Task: estimate the r²SCAN on r²SCAN+rVV10 geometries result for a surface Hf atom (bonded to 6 O, and to O of the adsorbate; 1.1 Å below the adsorbate-free surface's top heavy atom) beside reacted HCOOH (split into CHO2 (on Hf) and H (on O)) on clean (001)-oriented monoclinic HfO₂ surface (adsorbed at an areal density of 0.95/nm²) (remark: the surface is metastable, as it has a lower form; other products may be lower).
Answer: Bader atomic charge q(Hf) in the electronic ground state 2.66 e and Bader charge of Hf with the core hole (hole charge included) 2.82 e

Task: estimate the ωB97M-V//ωB97X-D3(BJ) result for the gas-phase silylation MoO2(acac)2 + SiH2Cl2 → MoO2(SiHCl2)(acac) + Hacac (Hacac: acetylacetone (enol), acac: acetylacetonate).
Answer: ratio of the Eckart tunneling-corrected to the uncorrected rate constant for the highest TS at 100 °C 1, ratio of the Eckart tunneling-corrected to the uncorrected rate constant for the highest TS at 200 °C 1, ratio of the Eckart tunneling-corrected to the uncorrected rate constant for the highest TS at 300 °C 1 and ratio of the Eckart tunneling-corrected to the uncorrected rate constant for the highest TS at 400 °C 1

Task: estimate the r2SCAN result for an interstitial Pd atom (Pdᵢ) in wurtzite beryllium oxide (space group P6₃mc) (remark: the spin is unsure; a lower state may be missing).
Answer: unpaired-spin count for q = +4 0.0, unpaired-spin count for q = +3 1, unpaired-spin count for q = +2 0.0, unpaired-spin count for q = +1 1, unpaired-spin count for q = 0 0.0 and unpaired-spin count for q = -2 0.0

Task: estimate the LC-ωPBE-D3(BJ)/SMD//B3LYP-D4 result for the aqueous cleavage of the Si-N bond of Si(OSiH3)3-NHSiH3 (a cluster model of silicon oxynitride) by HO2⁻ (keeping its O-O bond) (3 further explicit waters, etchant at 1 mol/L, associative path) (remark: this method missed its lab check; in ωB97M-V/SMD it lies below a neighboring minimum, so is no barrier from that side).
Answer: ΔG of TS2 vs. separated reactants (H transfer, 25 °C) 27.8 kJ/mol and relative Gibbs energy of TS3 (Si-N scission, 25 °C, separated reactants = 0) 35.8 kJ/mol

Q: What does HSE06 give for O-site N (N(O)) in cubic yttrium oxide (space group Ia3̄) (spin-polarized, total moment 1 μB at charge state 0 and 0 μB at charge state -1) (remark: such values missed their lab check)?
A: The luminescence band width at 0 K for capture of an electron by the defect with charge 0 is 0.53 eV.

Q: What does r2SCAN give for a Zn atom (bonded to 4 O; 1.98 Å from the defect) at an O vacancy with one H 4.0 Å away (charge -1; as H on metal; the missing O was bonded to 4 Zn; the metals nearest to the vacant site are In at 1.9 Å, Zn at 2.0 Å, Zn at 2.0 Å, Zn at 2.0 Å and In at 3.2 Å) in amorphous oxide of In and Zn in the atomic ratio 1:5 (remark: not checked against measurements; a learned potential made the glass; it may ionize in a larger cell; metals trap two of the electrons, and in HSE06 such forms are almost never as stable as charge +1; without the cell's charged background, about 0.2 eV higher per unit of positive charge; with the core hole its sign may differ)?
A: The initial-state chemical shift of the Zn 1s binding energy from its mean in the defect-free film is -0.02 eV and the initial-state contribution to the Zn 1s binding energy shift, referenced to the same atom with no defect present is 0.23 eV.

Q: What does r²SCAN on r²SCAN+rVV10 geometries give for the reaction Si-O + HCl → Si-Cl + H-O of one molecule with one Si-O bond in B- and P-doped silica glass with B:P:Si = 3:2:14 (simulated as Si₂₈B₆P₄O₇₅) (one representative site, d(Si–O) = 1.6 Å, ∠Si–O–Si = 138°, attacked Si bound to 4 O, leaving O to 2 Si) (remark: barely checked against measurements; the glass is a bond-switching model; probably about 0.2 eV too low, to judge by coupled cluster on molecules; the attacked bond doesn't fully break)?
A: The transition-state energy relative to the gas-phase molecule and pristine glass is 1.85 eV and the activation energy E_a from the lowest-energy pre-reaction state at the bond is 2.00 eV.

Task: estimate the r2SCAN result for a Zn atom (bonded to 4 O; to 5 O without the defect; 3.80 Å from the defect) at an O vacancy (charge 0; the missing O was bonded to 1 Ga and 3 Zn; nearest metals Zn at 1.2 Å, Ga at 1.4 Å, Zn at 3.0 Å, Zn at 3.2 Å and Ga at 3.2 Å) in amorphous In-Ga-Zn-O (In:Ga:Zn = 1:3:2) (remark: not checked against measurements; a learned potential made the glass; includes a lasting rearrangement of the glass; with the core hole its sign may differ).
Answer: initial-state chemical shift of the Zn 1s binding energy from its mean in the defect-free film 0.13 eV and initial-state contribution to the Zn 1s binding energy shift, referenced to the same atom with no defect present -0.01 eV

Task: estimate the DD-PBE0 result for a-In-Ga-Zn-O (In:Ga:Zn = 2:1:2) containing an O_i defect (at a site where it rests at charge 0 as a peroxide ion, with O bonded to Ga at 1.97 Å, In at 2.24 Å, and O bonded to Zn at 1.98 Å, Zn at 2.00 Å, Zn at 2.43 Å, Fermi level at the conduction band minimum, against ½O2) (remark: a learned potential made the glass; not checked against measurements, and a related check on crystals missed; one site in one model; includes a lasting rearrangement of the glass).
Answer: charged-state formation energy (q = 0) 0.79 eV

Q: What does DD-RSH-CAM give for Sb on Al's site in luzonite Ga3AlAs4 (space group P-43m) (an ordered alloy)?
A: The maximum stable charge state is 2 e.

Task: estimate the r²SCAN on HSE06 geometries result for Hf-site Rh (Rh(Hf)) in HZO (space group Pc) (polar orthorhombic phase, Hf and Zr in alternate (001) planes, charge -2, spin 1/2, about C1 symmetry, nucleus: Zr with 7 O at 1.96 to 2.29 Å, 3.49 Å from the atom with the most spin) (remark: hardly checked against measurements for such a metal; the isotropic part is numerically unsure by about 3 MHz; the isotropic part lacks core polarization; in a test radical the isotropic part was over 25% off the all-electron value).
Answer: ⁹¹Zr isotropic hyperfine coupling constant 1.47 MHz

Task: estimate the r²SCAN+rVV10//rev-vdW-DF2 result for CH₃CH₂CH₃ on Al-terminated ZrAl₃(110) with the ZrAl₃-type (D0₂₃) structure (remark: the same calculation in rev-vdW-DF2 missed its lab check on binding energies).
Answer: harmonic-oscillator adsorption free energy at 10 Pa, 200 °C 0.78 eV, harmonic-oscillator adsorption free energy at 10 Pa, 300 °C 0.99 eV and harmonic-oscillator adsorption free energy at 10 Pa, 400 °C 1.20 eV

Q: What does TASK on r²SCAN geometries give for InN (P63mc) with S on 6.25% of the N sites (2.0×10²¹ cm⁻³) (periodic array of neutral dopants, at the undoped r2SCAN lattice, no spin-orbit coupling) (remark: not checked against measurements)?
A: The Fermi energy above the conduction band edge for jellium doping of the pure host to the same electron density is 2.095 eV.

Q: What does transition-state theory on rev-vdW-DF2//r²SCAN+rVV10 give for the etch step (*Ge)(*GeF)GeF2 + HCl(g) → (*Ge)GeClF2 + *GeHF (HCl breaking the Ge-Ge chain bond; once the site has reacted with 1 F2) on F-covered Ge(110) with one adatom bound to each topmost Ge (simulation cell of 1.36 nm²) (remark: r2SCAN+rVV10 missed its lab check on barriers)?
A: The log10 of the elementary-step rate per free surface site in s⁻¹ from the gas at p = 1 Torr and T = 25 °C is -6.5, the log10 of the elementary-step rate per free surface site in s⁻¹ from the gas at p = 1 Torr and T = 250 °C is -2.3, the log10 of the elementary-step rate per free surface site in s⁻¹ from the gas at p = 1 Torr and T = 600 °C is 0.1, the log10 of the rate constant in s⁻¹ for reaction from the adsorbed state at 25 °C is -2.3, the log10 of the rate constant in s⁻¹ for reaction from the adsorbed state at 250 °C is 4.1 and the log10 of the rate constant in s⁻¹ for reaction from the adsorbed state at 600 °C is 7.5.

Task: estimate the transition-state theory on PBEsol with r²SCAN+rVV10's prefactor result for a single In adatom on the Al(100) surface (remark: the same calculation in r2SCAN+rVV10 missed its lab check on barriers; the prefactor is assumed, and may be tenfold off).
Answer: exchange rate per path with a surface atom at 25 °C 45000 s⁻¹, exchange rate per path with a surface atom at 100 °C 1.5e+06 s⁻¹, exchange rate per path with a surface atom at 250 °C 8.4e+07 s⁻¹ and exchange rate per path with a surface atom at 400 °C 7.8e+08 s⁻¹

Task: estimate the PBEsol result for platinum (space group Fm3̄m) (under uniaxial tension along [100], all other stress components relaxed) (remark: sensitive to the electronic smearing).
Answer: true tensile stress at 1% strain 1.53 GPa, true tensile stress at 2.5% strain 3.95 GPa and true tensile stress at 5% strain 8.09 GPa

Task: estimate the r2SCAN result for interstitial O at the Σ9 (221)[1-10] symmetric tilt grain boundary in diamond-cubic Si (most stable interstitial site, charge 0, one solute atom per 1.33 nm²) (remark: not checked against measurements).
Answer: segregation energy relative to an interstitial site in bulk Si (negative = favorable segregation) -0.51 eV

Q: What does HSE06 on r²SCAN geometries give for the metal atom (of those within 4 Å) whose 1s level changes most at an O vacancy (charge +2) in amorphous In-Ga-Zn oxide (In:Ga:Zn = 3:2:1) (remark: such values missed their lab check; a learned potential made the glass; some sites include a lasting rearrangement of the glass)?
A: The arithmetic mean of the unsigned ⁷¹Ga quadrupole couplings C_Q (eQV_zz/h) at 9 such gallium sites is 24.7 MHz, the smallest magnitude of the ⁷¹Ga quadrupole coupling constant C_Q over 9 sites where the metal is Ga is 9.7 MHz, the ⁷¹Ga nuclear quadrupole coupling constant C_Q (largest absolute value, 9 sites with Ga in that position) is 39.7 MHz and the ⁷¹Ga NMR C_Q magnitude spread (1σ, 9 sites where that atom is Ga) is 9.9 MHz.

Task: estimate the r2SCAN result for Ti-site Mo (Mo(Ti)) in tetragonal strontium titanate (spin-polarized, total moment 0 μB at charge state +2 and 1 μB at charge state +1) (remark: depends on the cell's size; may include a distortion of the host itself; this method missed its lab check).
Answer: (2+/+) charge transition level above the VBM 2.02 eV and (2+/+) charge transition level below the CBM 0.28 eV

Task: estimate the LAK on r²SCAN geometries result for a Zn atom (bonded to 3 O and 1 H; to 4 O without the defect; 1.67 Å from the defect) at an O vacancy holding one H (charge -1; as H on metal; the missing O was bonded to 4 Zn; nearest metals Zn at 1.7 Å, Zn at 1.8 Å, Zn at 2.3 Å, Zn at 3.2 Å and Zn at 3.4 Å) in amorphous In-Zn oxide (In:Zn = 1:2) (remark: such values missed their lab check; a learned potential made the glass; it may ionize in a larger cell; metals trap two of the electrons, and in HSE06 such forms are almost never as stable as charge +1; includes a lasting rearrangement of the glass; the sign means little, as η is near 1).
Answer: ⁶⁷Zn NMR quadrupolar coupling parameter C_Q 12.3 MHz

Q: What does r²SCAN ΔSCF on r²SCAN+rVV10 geometries give for a Cu atom (in C5H7CuO2; bonded to 2 O, and to 2 W of the surface) of the adsorbed product of the step Cu(acac)2 → Cu(acac)* + acac* on bare W(110) (coverage 0.88 per nm²) (remark: its lab check passed, but had no case like this; its calibration, in a metal, may not carry over; the product may have lower forms; less sure for a transition metal in a compound)?
A: The Cu 2p3/2 core-level binding energy (CLBE, Fermi-level reference, aligned to one measured peak) is 932.46 eV.

Q: What does HSE06 on r²SCAN geometries give for a Zn atom (bonded to 4 O; 3.94 Å from the defect) at an O vacancy holding one H (charge -1; as H on metal; the missing O was bonded to 1 In, 1 Ga and 1 Zn; nearest metals Zn at 1.7 Å, Ga at 1.7 Å, In at 2.3 Å, In at 2.8 Å and Zn at 3.2 Å) in amorphous In-Ga-Zn-O (In:Ga:Zn = 2:1:3) (remark: such values missed their lab check; a learned potential made the glass; it may ionize in a larger cell; metals trap two of the electrons, and in HSE06 such forms are almost never as stable as charge +1; the sign means little, as η is near 1)?
A: The ⁶⁷Zn NMR quadrupolar coupling parameter C_Q is 12.5 MHz.

Task: estimate the r²SCAN molecular dynamics result for the recoil ejection of TiF from the surface of F/TiN(100) at a coverage of 2.8 atoms/nm² on the initially bare surface (recoil: 8.526 eV to whole TiF, direction: outward normal, Ti-N bonds to surface: 5, depth of group's Ti below highest atom: 1.82 Å, cell: 0.71 nm², temperature: 0 K, one trajectory).
Answer: potential energy gain after 153.4 fs 7.68 eV

Q: What does r2SCAN give for H interstitial near the Ge(001) interface with SiO₂ (z = 1.0 Å into a-SiO₂ (z = 0 at interface 2), nearest bonded atoms 1 O at q = +1 and 1 Ge at q = -1) (remark: one site in one model; a metastable level in HSE06; its rebonding leaves an atom further out short of a bond; the H stays a proton, with its electrons on the stack's own atoms; its depth differs with its charge; the same calculation in HSE06 missed its lab check)?
A: The (0/-1) charge transition level above the Ge VBM is 0.08 eV.

Q: What does r²SCAN ΔSCF on r²SCAN+rVV10 geometries give for a C atom (in C4H13AlN; bonded to 3 H and C) of the adsorbed product of the step O-H* + AlH3(NEtMe2) → O-AlH2(NEtMe2)* + H2 on hydroxylated α-Al₂O₃ (0001) facet with bridge-bonded OH at a surface concentration of 15.3/nm² (adsorbed at an areal density of 0.73/nm²) (remark: not checked against measurements; the product may have lower forms)?
A: The core-level C 1s binding-energy shift (relative to C bonded to 3 H and C in gaseous AlH3(NEtMe2)) is -1.50 eV, the initial-state part of the C 1s shift (relative to C bonded to 3 H and C in gaseous AlH3(NEtMe2)) is -0.66 eV and the final-state (screening) part of the C 1s shift (relative to C bonded to 3 H and C in gaseous AlH3(NEtMe2)) is -0.84 eV.

Task: estimate the r²SCAN+rVV10 result for interstitial oxygen close to the interface of a-Al₂O₃ on 1L MoS₂ (0.4 Å into the monolayer MoS2 from interface 1, bonded to 1 S at charge 0, bonded to 2 Al + 1 H at charge -2) (remark: one site in one model; shallow levels aren't counted; includes a wider rearrangement of the stack; the defect moves or rebonds away from this site).
Answer: charge state stable throughout the bandgap of single-layer MoS₂ 0.00 e

Q: What does HSE06 give for vanadium (V, which isn't a vacancy) on B's site in BN (space group F-43m) (charge -1, spin 3/2, about C3v symmetry, nucleus: N with 3 B at 1.50 Å and 1 V at 1.85 Å, 1.85 Å from the atom with the most spin)?
A: The principal component of A(¹⁴N) with the smallest absolute value is -0.85 MHz, the intermediate-magnitude principal value of the ¹⁴N hyperfine tensor is -2.76 MHz, the ¹⁴N HFC tensor principal value of greatest magnitude is -2.76 MHz and the core polarisation term of the ¹⁴N isotropic HFCC is -0.13 MHz.

Q: What does ωB97M-V//r²SCAN+rVV10 give for the reaction O-H* + AlMe3 → O-AlMe2* + CH4 (first ligand exchange) on GaAs(110), with one OH on each top Ga and one H on each top As (1.35 nm² cell) (remark: not checked against measurements)?
A: The adsorption energy before reaction (negative if bound) is -1.56 eV, the E_rxn (separated products vs. separated reactants) is -2.67 eV, the ΔE_rxn from the separated reactants to the adsorbed products, prior to desorption is -2.87 eV and the energy cost of desorbing the gaseous product from the surface is 0.20 eV.

Q: What does LAK on r²SCAN geometries give for a Zn atom (bonded to 4 O; 3.80 Å from the defect) at interstitial H (charge +1; as a hydroxyl; nearest metals Zn at 2.3 Å, Zn at 2.4 Å, Zn at 2.5 Å, Zn at 2.8 Å and In at 3.3 Å) in amorphous oxide of In and Zn in the atomic ratio 1:3 (remark: such values missed their lab check; a learned potential made the glass; includes a lasting rearrangement of the glass; the sign means little, as η is near 1)?
A: The ⁶⁷Zn NMR quadrupolar coupling parameter C_Q is 24.7 MHz.

Task: estimate the HSE06 at r²SCAN's lattice result for the P–Li complex (P(N)–Li(Ga)) in gallium nitride (charge -2, C3v symmetry, local vibrational mode: the highest of 7, mostly of atoms other than the defect's Li) (remark: may lie within the host's longitudinal optical band).
Answer: mode frequency (harmonic) 776 cm⁻¹

Q: What does rev-vdW-DF2 give for the reaction AlH(CH3)2* → AlH(CH3)* + CH3* on Al-terminated θ-CuAl2(001) precovered with 3.8 (Cp) per nm² (in-plane cell area 1.83 nm²) (remark: this method missed its lab check on clean surfaces' barriers; the barrier may be far too high, as the path may not begin at the reactant's lowest pose; the saddle has no imaginary mode on a rigid slab; the surface itself rearranges; the layer rearranges into a higher form than its reference, and a lower one may exist; the search may have missed a lower arrangement of the layer)?
A: The transition-state level on the energy profile, with the gas-phase reactant as zero is 0.49 eV.

Task: estimate the ωB97M-V with measured sublimation enthalpies result for the reaction Cu(P(CH3)3)Cp(g) + 1/2 CH3CH(CH3)OH(g) → Cu(s) + CpH(g) + P(CH3)3(g) + 1/2 CH3C(CH3)O(g) (remark: this method missed its lab check).
Answer: ΔH_rxn(298 K) 0.06 eV